Ca<sub>5</sub>Rh<sub>2</sub>Au<sub>2</sub> in Cmce, no. 64 / r2SCAN / R(450 nm): 47 % / R(550 nm): 47 % / R(633 nm): 52 % / R(650 nm): 52 %
LiTlHPO<sub>3</sub> in C2, no. 5 / r2SCAN+rVV10 shifted to the HSE06 gap / index of refraction for b-polarized light (589 nm): 1.88 / refractive index at 589 nm in a direction 12° from the a axis: 1.90 / refractive index at 589 nm at 12° to the c axis: 1.92
MnFe<sub>3</sub>Al<sub>2</sub> in Cmmm, no. 65 / r2SCAN / elastic stiffness C44: 72.4 GPa / elastic stiffness C55: 136 GPa / elastic stiffness C66: 145 GPa
ZnAlF<sub>5</sub> in C2/c, no. 15 / r2SCAN / NN Al–F separation: 1.79 Å / NN Zn–F separation: 1.90 Å